We ran DFT (PBE) on wurtzite GaP and found that its ΔE relative to the ZB phase is 9.43 meV/atom.

We ran PET-OMat-S (machine-learned potential) on ZnSe (#194) (remark: doubtful: it includes the strain energy of another functional's geometry) and found that its ΔE relative to the ZB phase is 326.3 meV/atom.